Crystal	Symmetry	Case	Functional	Remark	Result
Sr$_2$MnFeO$_6$	Fm$\bar{3}$m, cubic	-	DFT-PBEsol	doubtful	DOS near E$_F$ (about ±0.2 eV) 0.283 states/eV per atom; spin polarisation near the Fermi level 54.73 %
Zn$_3$GeSe$_4$	-	two-dimensional structure	DFT-PBE	doubtful	work function Φ 4.95 eV
Ga4GeTe8	C2/m	-	PBE+D3(BJ)	-	Te-site bond distance averaged over the first neighbor shell 2.814 Å
HAuO$_2$	Pmn2$_1$, orthorhombic	in the HInO$_2$ lattice	DFT (r2SCAN)	-	mean distance to the closest neighbouring atom 1.388 Å; ⟨d$_{NN}$⟩ (Au site, 6-fold coordination) 2.210 Å
ScTaO$_4$	P$\bar{4}$m2, tetragonal	-	DFT-PBE	-	cell volume per atom 10.8 Å3/atom
HfTaNbN$_3$	Imm2, orthorhombic	at 4 GPa	DFT-PBEsol	-	cell volume per atom 10.7 Å3/atom
RuSi$_2$	Fm$\bar{3}$m, cubic	-	DFT-PBEsol	-	DOS near E$_F$ (about ±0.2 eV) 0.734 states/eV per atom; ⟨v$_F$⟩ 5.721 10⁵ m/s
In$_2$AlAs$_2$Bi	P3m1, trigonal	at 3 GPa	DFT-PBEsol	-	cell volume per atom 27.8 Å3/atom